First-principles data

Crystal, Symmetry, Method, Result
tetragonal ordered HgS0.4Se0.2Te0.4, "I-4m2, No. 119", Stillinger-Weber (force field), shear modulus (VRH average) 16.75 GPa; VRH Young's modulus 45.30 GPa; elastic stiffness constant C11 70.37 GPa; elastic stiffness constant C12 36.23 GPa; elastic stiffness constant C13 44.36 GPa; elastic stiffness constant C33 70.65 GPa
trigonal ordered Mo0.5W1.5Ta, "P-3m1, No. 164", PET-OMat-S (machine-learned potential), shear modulus (VRH average) 92.35 GPa; VRH Young's modulus 247.0 GPa; elastic stiffness constant C11 374.4 GPa; elastic stiffness constant C12 190.7 GPa; elastic stiffness constant C13 197.7 GPa; elastic stiffness constant C33 360.7 GPa
FeNiPt8, P2/m, EAM (force field), "shear modulus (VRH average) 65.28 GPa; VRH Young's modulus 180.2 GPa; maximum zone-centre phonon frequency ω_max of the modelled cell 239.6 cm⁻¹; mixing enthalpy with respect to R-3m FePt4 and R-3m NiPt4 -2.455 meV per atom; Poisson's ratio (Hill) 0.380; speed of sound (longitudinal, polycrystalline) 4.151 km s⁻¹"
monoclinic Co1 Fe2 Ta2 V1, "C2/m, No. 12", PET-OMat-S (machine-learned potential), "shear modulus (VRH average) 81.93 GPa; VRH Young's modulus 215.3 GPa; maximum zone-centre phonon frequency ω_max of the modelled cell 348.8 cm⁻¹; mixing enthalpy with respect to R-3m Ta2VFe3 and R-3m Ta2VCo3 -1.125 meV per atom; Poisson's ratio (Hill) 0.314; speed of sound (longitudinal, polycrystalline) 4.985 km s⁻¹"
hexagonal Al2 Hf1, "P6/mmm, No. 191", PET-OMat-S (machine-learned potential), shear modulus (VRH average) 61.23 GPa; VRH Young's modulus 154.9 GPa; elastic stiffness constant C11 177.7 GPa; elastic stiffness constant C12 73.29 GPa; elastic stiffness constant C13 74.86 GPa; elastic stiffness constant C33 186.9 GPa
monoclinic Al1 Br6 Rh1, "C2, No. 5", SevenNet-0+D3(BJ) (machine-learned potential), shear modulus (VRH average) 8.19 GPa; VRH Young's modulus 20.72 GPa; Poisson's ratio (Hill) 0.266
Lu2Sc2InN5, R3m, PET-OMat-S (machine-learned potential), shear modulus (VRH average) 115.2 GPa; VRH Young's modulus 285.8 GPa; elastic stiffness constant C11 357.0 GPa; elastic stiffness constant C12 107.1 GPa; elastic stiffness constant C13 91.20 GPa; elastic stiffness constant C33 355.7 GPa
CSi11, Pmm2, DFT (r2SCAN), "shear modulus (VRH average) 75.32 GPa; VRH Young's modulus 182.3 GPa; Poisson's ratio (Hill) 0.210; HV (empirical estimate) 11.37 GPa; speed of sound (longitudinal, polycrystalline) 9.175 km s⁻¹; speed of sound (shear waves, polycrystal) 5.559 km s⁻¹"